Relaxed structures from a DFT study of randomly placed Cu atoms on Ta sites in Ta (Im-3m); 3.0 per 100 lattice sites

They can include metastable forms, forms that only their symmetry keeps from distorting, and reference structures, such as a clean host or a free molecule. Many lattices were held, and may come from another functional. Learned potentials proposed many of the starting structures, and made any amorphous part.

A periodic cell (6 Cu and 194 Ta atoms), relaxed in PBEsol with the lattice free:
200
Lattice="-3.2657 -6.5286 -13.0569 3.2549 -13.052 6.5285 -14.695 -1.6412 4.9007" pbc="T T T"
Ta -4.882 -8.168 -11.433
Ta -6.539 -9.793 -9.791
Ta -3.26 -9.799 -9.811
Ta -6.546 -6.533 -9.796
Ta -3.254 -6.533 -9.799
Ta -1.642 -14.689 -8.159
Ta -8.187 -11.426 -8.176
Ta -4.915 -11.425 -8.163
Ta -14.669 -8.175 -8.165
Ta -11.431 -8.163 -8.17
Ta -8.194 -8.171 -8.167
Ta -4.904 -8.167 -8.164
Ta -4.903 -4.899 -8.16
Ta -1.63 -11.422 -8.141
Ta -6.556 -16.328 -6.532
Ta -3.284 -16.325 -6.529
Ta -13.055 -13.052 -6.536
Ta -9.797 -13.054 -6.527
Ta -3.291 -13.058 -6.527
Ta -6.556 -13.048 -6.537
Ta -16.305 -9.809 -6.546
Ta -13.033 -9.808 -6.52
Ta -9.816 -9.799 -6.55
Ta -6.556 -9.8 -6.53
Ta -3.283 -9.793 -6.523
Ta -13.055 -6.556 -6.548
Ta -9.804 -6.537 -6.536
Ta -6.545 -6.546 -6.528
Ta -3.267 -6.53 -6.53
Ta -8.189 -17.969 -4.853
Ta -4.929 -17.962 -4.897
Ta -1.635 -17.956 -4.906
Ta -14.701 -14.691 -4.904
Ta -11.42 -14.687 -4.889
Ta -8.174 -14.676 -4.888
Ta -4.925 -14.685 -4.898
Ta -1.659 -14.684 -4.895
Ta -14.702 -11.435 -4.912
Ta -11.435 -11.427 -4.904
Cu -8.186 -11.422 -4.902
Ta -4.907 -11.425 -4.914
Ta -1.624 -11.427 -4.892
Ta -14.682 -8.163 -4.908
Ta -11.427 -8.168 -4.899
Ta -8.174 -8.163 -4.896
Ta -4.916 -8.169 -4.895
Ta -1.641 -8.163 -4.891
Ta -8.189 -4.897 -4.906
Ta -4.908 -4.897 -4.892
Ta -1.617 -4.893 -4.883
Ta -9.794 -19.602 -3.258
Ta -6.553 -19.597 -3.263
Ta -13.056 -16.328 -3.26
Ta -9.798 -16.31 -3.276
Ta -6.555 -16.317 -3.266
Ta -3.284 -16.318 -3.265
Ta 0.007 -16.315 -3.269
Ta -13.055 -13.057 -3.263
Ta -9.796 -13.054 -3.259
Ta -3.295 -13.052 -3.253
Ta 0.009 -13.061 -3.262
Ta -6.552 -13.04 -3.265
Ta -16.318 -9.801 -3.259
Ta -9.8 -9.799 -3.263
Ta -6.549 -9.805 -3.254
Ta -3.292 -9.799 -3.256
Ta -16.315 -6.539 -3.265
Ta -13.05 -6.523 -3.285
Ta -9.804 -6.542 -3.26
Ta -6.554 -6.539 -3.27
Ta -3.266 -6.53 -3.26
Ta -3.265 -3.268 -3.265
Ta -6.547 -3.249 -3.262
Ta -13.048 -9.806 -3.242
Ta -14.681 -17.961 -1.626
Ta -11.419 -17.958 -1.629
Ta -8.181 -17.972 -1.644
Ta -4.923 -17.945 -1.635
Ta -14.679 -14.699 -1.623
Ta -11.419 -14.69 -1.628
Ta -8.18 -14.687 -1.643
Ta -4.926 -14.681 -1.63
Ta -1.642 -14.683 -1.636
Ta -14.692 -11.433 -1.619
Ta -11.42 -11.436 -1.621
Ta -8.17 -11.43 -1.607
Ta -4.921 -11.426 -1.646
Ta -1.648 -11.425 -1.626
Ta -14.683 -8.161 -1.618
Ta -11.429 -8.159 -1.608
Ta -8.177 -8.163 -1.627
Ta -4.916 -8.167 -1.618
Ta -1.639 -8.161 -1.629
Ta -14.678 -4.907 -1.62
Ta -11.427 -4.898 -1.623
Ta -8.173 -4.885 -1.608
Ta -4.93 -4.898 -1.64
Ta -1.649 -4.896 -1.625
Ta -1.644 -1.643 -1.631
Ta -13.054 -19.586 0.003
Ta -13.059 -16.329 -0.003
Cu -9.785 -16.318 -0.01
Ta -6.544 -16.307 -0.005
Ta -3.272 -16.306 -0.005
Ta -0.005 -16.318 0.004
Ta -13.055 -13.07 0.008
Ta -6.555 -13.054 -0.01
Ta -0.014 -13.057 0.009
Ta -9.786 -13.049 -0.001
Ta -3.286 -13.039 0.002
Ta -13.061 -9.788 0.022
Ta -9.791 -9.776 0.007
Ta -6.545 -9.795 0.004
Ta -3.29 -9.802 0.008
Ta -0.012 -9.784 0.001
Ta -13.063 -6.539 0.006
Ta -9.808 -6.505 0.025
Ta -6.548 -6.525 0.005
Ta -3.271 -6.538 -0.001
Ta 0.004 -6.522 -0.006
Ta -9.784 -3.258 0.019
Ta -6.559 -3.256 0.007
Ta -3.278 -3.261 -0.002
Ta 0.029 -3.274 -0.01
Ta -11.416 -17.949 1.625
Ta -8.175 -17.949 1.617
Ta -11.416 -14.703 1.63
Ta -8.163 -14.684 1.627
Ta -4.928 -14.689 1.605
Ta -1.655 -14.676 1.636
Ta 1.633 -14.688 1.643
Ta -11.446 -11.431 1.641
Ta -8.176 -11.435 1.649
Cu -4.926 -11.428 1.628
Ta -1.641 -11.424 1.636
Ta -8.179 -8.156 1.644
Ta -1.651 -8.163 1.631
Ta -4.916 -8.147 1.628
Ta -4.928 -4.869 1.612
Ta -1.632 -4.894 1.622
Ta -4.906 -1.646 1.639
Ta -14.694 -11.426 1.651
Ta -14.696 -8.162 1.657
Ta -11.432 -8.148 1.653
Ta -14.67 -4.914 1.657
Ta -11.424 -4.898 1.668
Ta -8.195 -4.875 1.653
Cu -8.19 -1.658 1.67
Ta -0.001 -6.524 3.246
Ta -13.053 -16.328 3.271
Ta -9.791 -16.324 3.281
Ta -6.552 -16.309 3.256
Ta -13.064 -13.084 3.279
Ta -9.784 -13.069 3.265
Ta -6.531 -13.052 3.271
Ta -3.298 -13.052 3.268
Ta -0.028 -13.053 3.265
Ta -13.065 -9.813 3.27
Ta -9.796 -9.808 3.273
Ta -6.538 -9.796 3.266
Ta -3.289 -9.801 3.258
Ta -0.024 -9.791 3.263
Cu -13.059 -6.538 3.273
Ta -9.793 -6.524 3.263
Ta -6.531 -6.514 3.271
Ta -3.282 -6.532 3.268
Ta -13.044 -3.263 3.266
Ta -6.551 -3.264 3.266
Cu -9.765 -3.25 3.263
Ta -11.416 -14.704 4.897
Ta -8.157 -14.697 4.916
Ta -4.925 -14.689 4.881
Ta -1.661 -14.686 4.902
Ta -11.429 -11.429 4.904
Ta -8.158 -11.427 4.893
Ta -4.913 -11.433 4.913
Ta -1.664 -11.424 4.897
Ta 1.629 -11.428 4.897
Ta -4.911 -8.164 4.892
Ta -1.644 -8.162 4.894
Ta -11.437 -8.146 4.886
Ta -8.182 -8.149 4.897
Ta -11.404 -4.885 4.867
Ta -8.172 -4.897 4.893
Ta -14.667 -1.658 4.895
Ta -13.043 -13.071 6.541
Ta -9.782 -13.062 6.54
Ta -6.531 -13.073 6.537
Ta -3.316 -13.077 6.539
Ta -0.027 -13.056 6.528
Ta -13.064 -9.795 6.522
Ta -9.795 -9.795 6.533
Ta -6.536 -9.797 6.504
Ta -13.057 -6.534 6.53
Ta -9.773 -16.331 6.573
Ta -11.419 -14.714 8.181
Ta -8.138 -14.718 8.186
Ta -11.423 -11.432 8.164
Ta -8.153 -11.447 8.175
Ta -9.773 -13.058 9.796

A periodic cell (6 Cu and 194 Ta atoms), relaxed in PBEsol with the lattice free:
200
Lattice="-0.009 -6.516 -13.0486 -13.0609 -6.5259 3.2582 -6.5334 13.0479 -6.5366" pbc="T T T"
Ta -8.166 4.908 -17.952
Ta -6.541 3.235 -16.32
Ta -13.064 3.258 -16.325
Ta -9.799 3.268 -16.326
Cu -6.544 6.53 -16.33
Ta -17.98 -1.627 -14.682
Ta -14.708 -1.648 -14.695
Ta -11.446 -1.638 -14.696
Ta -8.181 -1.63 -14.684
Cu -4.923 -1.631 -14.682
Ta -17.973 1.628 -14.698
Ta -14.708 1.615 -14.688
Ta -11.424 1.619 -14.697
Ta -8.16 1.623 -14.704
Ta -4.916 1.649 -14.687
Ta -11.423 4.891 -14.697
Ta -8.165 4.897 -14.702
Ta -9.808 -6.494 -13.052
Ta -6.539 -6.492 -13.054
Ta -16.344 -3.267 -13.065
Ta -13.066 -3.26 -13.058
Ta -3.288 -3.234 -13.058
Ta -16.321 -0.004 -13.063
Ta -13.045 -0.009 -13.059
Ta -3.29 -0.001 -13.054
Ta -16.34 3.251 -13.067
Ta -13.056 3.254 -13.059
Ta -9.794 3.254 -13.059
Ta -6.537 3.26 -13.056
Ta -9.795 6.519 -13.071
Ta -6.547 6.526 -13.055
Ta -6.539 9.773 -13.074
Ta -3.278 -6.496 -13.047
Ta -9.796 -3.25 -13.043
Ta -6.551 -3.24 -13.041
Ta -9.793 -0.011 -13.04
Ta -6.542 0 -13.044
Ta -14.696 -8.142 -11.423
Ta -11.425 -8.13 -11.422
Ta -8.178 -8.138 -11.418
Ta -4.896 -8.138 -11.421
Ta -14.707 -4.889 -11.413
Ta -11.438 -4.881 -11.419
Ta -8.176 -4.876 -11.416
Ta -4.909 -4.867 -11.419
Ta -1.638 -4.889 -11.416
Ta -17.973 -1.61 -11.441
Ta -14.697 -1.628 -11.423
Ta -11.428 -1.639 -11.411
Ta -8.17 -1.625 -11.4
Ta -4.928 -1.617 -11.4
Ta -1.647 -1.625 -11.425
Ta -17.969 1.619 -11.441
Ta -14.701 1.619 -11.438
Ta -11.413 1.617 -11.4
Ta -8.175 1.636 -11.428
Ta -4.92 1.632 -11.415
Ta -14.699 4.881 -11.43
Ta -11.433 4.888 -11.414
Ta -8.167 4.885 -11.415
Ta -4.907 4.896 -11.442
Ta -8.172 8.148 -11.435
Ta -13.08 -9.78 -9.789
Ta -9.8 -9.8 -9.788
Ta -13.077 -6.51 -9.792
Ta -9.804 -6.524 -9.789
Ta -6.555 -6.508 -9.791
Ta -3.282 -6.515 -9.789
Ta -16.354 -3.268 -9.797
Ta -13.076 -3.252 -9.794
Cu -9.806 -3.266 -9.795
Ta -3.256 -3.254 -9.797
Ta -6.53 -3.241 -9.795
Ta -16.337 0.001 -9.793
Ta -13.041 0 -9.785
Ta -9.793 0.044 -9.779
Ta -6.578 0.027 -9.768
Ta -3.288 0.01 -9.799
Ta -13.047 3.249 -9.769
Ta -16.334 3.253 -9.793
Ta -9.784 3.259 -9.78
Ta -6.54 3.265 -9.789
Ta -3.278 3.283 -9.793
Ta -13.072 6.52 -9.795
Ta -9.806 6.487 -9.778
Ta -6.533 6.516 -9.782
Ta -6.532 9.783 -9.791
Ta -11.436 -8.152 -8.163
Ta -8.17 -8.145 -8.158
Ta -14.696 -4.877 -8.165
Ta -11.436 -4.877 -8.166
Ta -8.171 -4.893 -8.164
Ta -4.901 -4.887 -8.163
Ta -1.638 -4.894 -8.163
Ta -14.686 -1.613 -8.161
Ta -11.403 -1.602 -8.174
Ta -8.183 -1.648 -8.154
Ta -1.634 -1.629 -8.167
Ta -17.972 1.622 -8.171
Ta -14.703 1.625 -8.175
Ta -4.897 1.652 -8.153
Ta -17.969 4.89 -8.177
Ta -14.696 4.873 -8.162
Ta -8.167 4.877 -8.153
Ta -4.915 4.892 -8.177
Ta -11.431 8.14 -8.161
Ta -8.188 8.149 -8.156
Ta -4.925 8.146 -8.158
Ta -4.929 -1.612 -8.146
Ta -11.41 1.646 -8.135
Cu -8.18 1.679 -8.14
Ta -11.42 4.863 -8.148
Ta -9.785 0.029 -6.558
Cu -9.741 3.242 -6.556
Ta -13.07 -9.772 -6.535
Ta -13.064 -6.504 -6.537
Ta -9.8 -6.514 -6.538
Ta -6.529 -6.532 -6.526
Ta -9.796 -3.25 -6.529
Ta -3.272 -3.258 -6.529
Ta -13.054 -3.232 -6.541
Ta -6.543 -3.248 -6.54
Ta -16.334 0.002 -6.537
Ta -13.052 0.037 -6.526
Ta -6.542 0.023 -6.539
Ta -3.282 0.01 -6.536
Ta -13.103 3.234 -6.535
Ta -16.354 3.251 -6.529
Ta -6.538 3.264 -6.542
Ta -3.265 3.281 -6.524
Ta -16.328 6.506 -6.535
Ta -13.058 6.483 -6.535
Ta -9.787 6.517 -6.543
Ta -6.531 6.499 -6.522
Ta -9.801 9.798 -6.531
Ta -6.53 9.787 -6.528
Ta -11.427 -8.168 -4.903
Ta -14.68 -4.894 -4.905
Ta -11.429 -4.875 -4.918
Ta -8.166 -4.884 -4.908
Ta -4.906 -4.897 -4.895
Ta -14.7 -1.624 -4.909
Ta -11.43 -1.592 -4.918
Ta -8.17 -1.594 -4.927
Ta -4.897 -1.628 -4.899
Ta -1.64 -1.627 -4.892
Cu -14.733 1.616 -4.901
Ta -11.39 1.635 -4.913
Ta -8.154 1.648 -4.921
Ta -4.924 1.65 -4.911
Ta -11.404 4.834 -4.937
Ta -17.964 4.881 -4.896
Ta -14.692 4.885 -4.906
Ta -8.153 4.879 -4.907
Ta -4.911 4.893 -4.904
Ta -11.425 8.128 -4.904
Ta -8.165 8.147 -4.901
Ta -14.688 8.156 -4.908
Ta -4.899 8.151 -4.896
Ta -13.06 -6.517 -3.268
Ta -9.794 -6.527 -3.268
Ta -6.539 -3.258 -3.268
Ta -3.27 -3.257 -3.263
Ta -13.057 -3.228 -3.281
Ta -9.799 -3.244 -3.263
Ta -16.344 -0.003 -3.269
Ta -13.075 0.017 -3.287
Ta -9.8 0.025 -3.297
Ta -6.536 0.021 -3.277
Ta -3.276 0.027 -3.265
Ta -16.333 3.245 -3.276
Ta -13.075 3.238 -3.3
Ta -9.783 3.252 -3.283
Ta -6.538 3.276 -3.283
Ta -3.274 3.277 -3.263
Ta -16.332 6.503 -3.275
Ta -13.053 6.488 -3.282
Ta -9.786 6.495 -3.281
Ta -6.524 6.502 -3.264
Ta -3.274 6.518 -3.265
Ta -11.436 1.635 -1.653
Ta -14.701 -4.879 -1.644
Ta -11.428 -4.88 -1.636
Ta -8.161 -4.897 -1.628
Ta -14.7 -1.612 -1.645
Ta -11.43 -1.615 -1.641
Ta -8.166 -1.612 -1.643
Ta -4.912 -1.627 -1.635
Ta -1.637 -1.625 -1.62
Ta -14.705 1.628 -1.63
Ta -4.904 1.639 -1.636
Ta -1.645 1.649 -1.628
Ta -8.167 1.651 -1.629
Ta -13.068 -6.516 -0.019
Ta -13.075 -3.25 -0.004
Ta -9.797 -3.256 -0.006
Ta -6.53 -3.259 0.003
Ta -13.073 0.009 -0.016
Ta -11.431 -4.896 1.638
Ta -13.064 -6.522 3.244

A periodic cell (6 Cu and 194 Ta atoms), relaxed in PBEsol with the lattice free:
200
Lattice="0.0054 -6.5281 13.0496 -0.0043 -13.0433 -6.5182 16.3273 0.0016 0.0075" pbc="T T T"
Ta 8.145 -11.463 -4.866
Ta 1.644 -11.408 -4.885
Ta 4.898 -11.392 -4.891
Ta 11.411 -11.431 -4.879
Ta 14.683 -11.414 -4.875
Ta 3.295 -13.072 -3.278
Ta 6.529 -13.09 -3.275
Ta 13.022 -13.06 -3.251
Ta 0.008 -13.047 -3.264
Ta 0.006 -9.777 -3.262
Ta 3.274 -9.802 -3.259
Ta 6.519 -9.774 -3.257
Ta 9.78 -9.782 -3.254
Ta 9.762 -13.076 -3.243
Ta 13.041 -9.779 -3.25
Cu 3.253 -6.51 -3.244
Ta 16.312 -6.517 -3.245
Cu 8.184 -14.715 -1.66
Ta 4.918 -11.425 -1.651
Ta 1.634 -14.677 -1.64
Ta 4.917 -14.693 -1.647
Ta 11.403 -14.693 -1.632
Ta 14.69 -14.677 -1.626
Ta 1.646 -11.408 -1.638
Ta 8.163 -11.406 -1.643
Ta 11.4 -11.443 -1.628
Ta 14.689 -11.42 -1.629
Ta 1.642 -8.148 -1.637
Ta 4.891 -8.134 -1.64
Ta 8.147 -8.105 -1.638
Ta 11.413 -8.133 -1.621
Ta 14.698 -8.145 -1.625
Ta 1.644 -4.899 -1.628
Ta 4.919 -4.885 -1.647
Ta 8.16 -4.873 -1.616
Ta 11.409 -4.875 -1.608
Ta 14.687 -4.885 -1.617
Ta 9.777 -16.296 -0.001
Ta 3.299 -13.058 -0.018
Ta 6.561 -13.08 -0.047
Ta 9.782 -13.068 -0.008
Ta 0.001 -13.047 -0.004
Ta 13.04 -13.046 0.009
Ta 0.005 -9.787 0
Ta 3.281 -9.78 -0.017
Ta 6.533 -9.788 -0.01
Ta 9.784 -9.784 -0.008
Ta 13.047 -9.775 0.002
Ta 0.005 -6.519 -0.004
Ta 3.278 -6.502 0.01
Ta 6.523 -6.506 -0.012
Ta 9.787 -6.493 -0.003
Ta 13.054 -6.516 0.014
Ta 0.013 -3.26 0
Ta 3.284 -3.266 -0.01
Ta 6.537 -3.25 0.016
Ta 9.76 -3.258 0.014
Ta 13.035 -3.261 0.007
Ta 0.014 -0.004 0.001
Ta 3.279 -0.025 0.008
Ta 6.512 -0.023 0.026
Ta 9.771 -0.025 0.027
Ta 1.645 -14.677 1.629
Ta 4.925 -14.679 1.643
Ta 11.408 -14.681 1.62
Ta 14.684 -14.683 1.637
Ta 1.648 -11.415 1.624
Ta 4.912 -11.418 1.62
Ta 8.156 -11.433 1.602
Ta 11.415 -11.416 1.637
Ta 14.692 -11.415 1.634
Ta 1.645 -8.154 1.621
Ta 4.917 -8.16 1.616
Ta 8.164 -8.137 1.627
Ta 11.413 -8.137 1.634
Ta 14.684 -8.143 1.639
Ta 1.655 -4.892 1.616
Ta 4.917 -4.895 1.614
Ta 8.165 -4.86 1.643
Ta 14.682 -4.888 1.636
Cu 4.898 -1.663 1.621
Ta 1.634 -1.635 1.625
Ta 8.181 -1.647 1.634
Ta 11.425 -1.639 1.638
Ta 14.664 -1.636 1.635
Ta 8.171 -14.691 1.657
Ta 11.396 -4.867 1.652
Ta 3.287 -3.256 3.248
Ta 0.007 -16.311 3.272
Ta 3.279 -16.31 3.275
Ta 6.535 -16.31 3.28
Ta 9.782 -16.291 3.289
Ta 13.05 -16.304 3.272
Ta -0.001 -13.046 3.264
Ta 3.285 -13.049 3.251
Ta 6.536 -13.047 3.278
Ta 9.791 -13.047 3.275
Ta 13.048 -13.046 3.273
Ta 0.005 -9.781 3.264
Ta 3.278 -9.787 3.265
Ta 6.535 -9.788 3.268
Ta 9.786 -9.806 3.262
Ta 13.051 -9.786 3.271
Ta 0.005 -6.522 3.255
Ta 3.29 -6.511 3.273
Ta 6.554 -6.487 3.261
Ta 9.781 -6.531 3.278
Ta 13.037 -6.512 3.276
Ta 0.035 -3.267 3.251
Ta 13.06 -3.256 3.277
Ta 6.538 -3.24 3.267
Cu 9.775 -3.241 3.285
Ta 4.914 -17.952 4.921
Ta 8.156 -17.954 4.916
Ta 11.409 -17.96 4.915
Ta 1.649 -17.939 4.905
Ta 14.689 -17.946 4.911
Ta 1.647 -14.675 4.915
Ta 4.91 -14.671 4.925
Ta 8.156 -14.664 4.946
Ta 11.419 -14.681 4.911
Ta 14.695 -14.671 4.912
Ta 1.644 -11.421 4.911
Ta 4.915 -11.414 4.927
Ta 8.174 -11.407 4.897
Ta 11.41 -11.413 4.925
Ta 14.686 -11.414 4.91
Ta 1.646 -8.156 4.898
Ta 4.915 -8.151 4.895
Ta 8.165 -8.165 4.914
Ta 14.691 -8.154 4.906
Ta 11.419 -8.143 4.908
Ta 1.652 -4.888 4.886
Ta 4.943 -4.882 4.884
Ta 8.186 -4.882 4.886
Ta 11.41 -4.885 4.897
Ta 14.679 -4.889 4.896
Ta 0.006 -16.309 6.535
Ta 13.049 -16.308 6.546
Ta 0.001 -13.045 6.54
Ta 3.279 -13.04 6.529
Ta 13.044 -13.043 6.54
Ta 3.284 -9.79 6.54
Ta 6.556 -9.796 6.546
Ta 9.787 -9.791 6.543
Ta 16.326 -9.785 6.54
Ta 0.006 -6.525 6.526
Ta 3.29 -6.523 6.523
Ta 6.544 -6.529 6.528
Ta 9.788 -6.524 6.528
Ta 13.059 -6.525 6.536
Ta 0.007 -3.263 6.517
Ta 3.302 -3.263 6.503
Ta 6.555 -3.264 6.501
Ta 13.032 -3.267 6.519
Ta 3.28 -16.306 6.552
Ta 6.532 -16.31 6.554
Ta 9.784 -16.307 6.554
Ta 6.559 -13.008 6.591
Ta 9.792 -13.031 6.557
Ta 13.03 -9.784 6.551
Ta 4.942 -8.183 8.148
Ta 8.169 -4.888 8.147
Ta 1.643 -14.671 8.174
Ta 8.164 -14.683 8.186
Ta 11.409 -14.653 8.176
Ta 14.698 -14.672 8.174
Ta 4.898 -14.629 8.185
Ta 1.628 -11.421 8.169
Ta 4.875 -11.411 8.183
Cu 8.214 -11.378 8.201
Ta 11.402 -11.393 8.181
Ta 14.703 -11.413 8.175
Ta 1.65 -8.169 8.169
Ta 8.178 -8.169 8.176
Ta 11.406 -8.161 8.169
Ta 14.677 -8.155 8.169
Ta 1.65 -4.894 8.156
Ta 4.919 -4.9 8.165
Ta 11.417 -4.905 8.157
Ta 14.689 -4.895 8.162
Ta 6.573 -13.023 9.796
Ta 9.798 -13.02 9.794
Ta 13.014 -13.028 9.799
Ta 0.027 -9.791 9.798
Ta 3.275 -9.778 9.804
Ta 6.555 -9.807 9.789
Cu 9.768 -9.799 9.788
Ta 13.061 -9.793 9.792
Ta 6.553 -6.558 9.803
Ta 0.004 -6.531 9.796
Ta 3.291 -6.52 9.796
Ta 9.782 -6.522 9.789
Ta 13.037 -6.538 9.792
Ta 1.656 -8.171 11.42
Ta 4.922 -8.178 11.409
Ta 8.164 -8.175 11.432
Ta 11.395 -8.178 11.422
Ta 14.682 -8.161 11.426
Ta 13.058 -6.531 13.051
